Simulation summary

When the (112) surface of tetragonal B2N3Ni2Sm3 (I4/mmm, #139) (no spin) is calculated with DFT-r2SCAN, the electron work function is 2.76 eV.

When the (100) surface of AgO (P42/mmc) is calculated with DFT-r2SCAN, the electron work function is 5.80 eV.

When the (111) surface of L12 AlCu3 is calculated with DFT-r2SCAN, the electron work function is 4.86 eV.

We ran DFT-r2SCAN on the (001) surface of orthorhombic B2C4Y (Cmmm, #65) and found that its electron work function is 2.48 eV.